At the r2SCAN meta-GGA level, Cu2K2Cs8O4TeS (I4/mmm, tetragonal) shows a Cs4KCuO2Te–Cs4KCuO2S mixing energy (P4/mmm endmembers as reference) of -0.854 meV/atom.